Simulation summary

polar orthorhombic HfO2 (Pca2_1, No. 29), hydrogen–oxygen defect pair (H(i)–O(i)), in its lowest form at each charge
functional: hybrid DFT (HSE06)
remark: not checked against measurements
ε(-1/-3) − E_v: 4.29 eV
rate of change with pressure of E_T − E_V for the (-1/-3) level: 5 meV/GPa
pressure dependence of the (-1/-3) level depth below E_C, d(E_C − E_T)/dP: 4 meV/GPa

4H-SiC, carbon divacancy (VC–VC), on the quasi-cubic site of C and the quasi-cubic site of C, net spin 1 μB at charge -1 and 0 μB at charge -2
functional: hybrid DFT (HSE06)
ε(-1/-2) − E_v: 2.80 eV
E_c − ε(-1/-2): 0.34 eV